At the BEEF-vdW level, a neutral Mo vacancy in WMoCrC3 (P3m1) (24-atom cell) (remark: doubtful: the average over energy may be far from the value at the Fermi level itself, and can even change the other way) shows a DOS within ~0.4 eV of E$_{F}$ of 0.332 states/eV per atom.

At the DFT-LDA level, an Ir atom occupying a Pt lattice site (Ir$_\text{Pt}$) in trigonal intermetallic Mg$_{6}$Rh$_{2}$Pt (P-3m1) (1-in-4 replacement) shows a DOS within ~0.4 eV of E$_{F}$ of 0.317 states/eV per atom.

According to r2SCAN+SOC, a neutral H interstitial in Ta6CoSn2 (P31m) (27-atom cell) has a DOS within ~0.4 eV of E$_{F}$ of 0.554 states/eV per atom.

At the DFT (PBEsol) level, a neutral In-on-Sn antisite (In$_\text{Sn}$) in trigonal intermetallic Ag$_{3}$In$_{4}$Sn (P3m1) (simulation box of 32 atoms) (remark: doubtful) shows a DOS within ~0.4 eV of E$_{F}$ of 0.355 states/eV per atom.

At the r2SCAN meta-GGA level, a neutral Al-on-Si antisite (Al$_\text{Si}$) (4-fold site) in tetragonal Y$_{2}$Ni$_{4}$AlSi$_{3}$ (yttrium nickel aluminum silicide) (P-4m2) (simulation box of 30 atoms) shows a DOS within ~0.4 eV of E$_{F}$ of 0.604 states/eV per atom.

At the HSE06 hybrid DFT level, YPt3P (Pm) shows a DOS within ~0.4 eV of E$_{F}$ of 0.366 states/eV per atom.

According to HSE06 hybrid DFT, a Ge atom occupying a Si lattice site (Ge$_\text{Si}$) in tetragonal CaFe$_{2}$Si$_{2}$ (calcium iron silicide) (I4/mmm) (1-in-10 replacement) has a DOS within ~0.4 eV of E$_{F}$ of 0.324 states/eV per atom, a near-E$_{F}$ spin polarization of 13.94 %, a M$_{tot}$ per cell of 26 μB and a maximum atom-resolved spin moment of 2.910 μB.

At the r2SCAN meta-GGA level, rhombohedral intermetallic LaRhPd$_{2}$Al$_{4}$ (R-3m) shows a DOS within ~0.4 eV of E$_{F}$ of 0.446 states/eV per atom.

At the SG4 level, hexagonal Mg$_{3}$Y$_{3}$AgCuZn (P-6) shows a DOS within ~0.4 eV of E$_{F}$ of 0.842 states/eV per atom.

At the r2SCAN meta-GGA level, Hf2TiSi2 (C2/m) shows a DOS within ~0.4 eV of E$_{F}$ of 0.586 states/eV per atom.

At the HISS level, Co substituting for Ni in Sc5Ni2Sn (Fmmm) (1 in 8) (remark: doubtful: it relaxed to a cell whose proportions differ from the given one's by over 8%) shows a DOS within ~0.4 eV of E$_{F}$ of 0.591 states/eV per atom.

According to r2SCAN meta-GGA, an O atom occupying a N lattice site (O$_\text{N}$) in tetragonal ScZr$_{4}$N$_{4}$ (scandium zirconium nitride) (I4/m) (1-in-16 replacement) has a DOS within ~0.4 eV of E$_{F}$ of 0.370 states/eV per atom.

At the r2SCAN meta-GGA level, a neutral missing vanadium atom (Va$_\text{V}$) (site 3 of 4) in cubic intermetallic V$_{15}$Al (Pm-3m) (simulation box of 32 atoms) shows a DOS within ~0.4 eV of E$_{F}$ of 1.328 states/eV per atom.

According to DFT-LDA, a N atom occupying an O lattice site (N$_\text{O}$) in cubic Y$_{4}$O (yttrium oxide) (Pm-3m) (1-in-8 replacement) has a DOS within ~0.4 eV of E$_{F}$ of 1.198 states/eV per atom.

At the r2SCAN+rVV10 level, a Ti atom occupying a Sc lattice site (Ti$_\text{Sc}$) (12-fold site) in orthorhombic intermetallic Sc$_{3}$Rh (Pnma) (1-in-24 replacement) shows a DOS within ~0.4 eV of E$_{F}$ of 0.898 states/eV per atom.

According to DFT (PBEsol), a Sn atom occupying a Nb lattice site (Sn$_\text{Nb}$) in cubic intermetallic ZrNbMoIr (F-43m) (25% Sn doping) has a DOS within ~0.4 eV of E$_{F}$ of 0.439 states/eV per atom.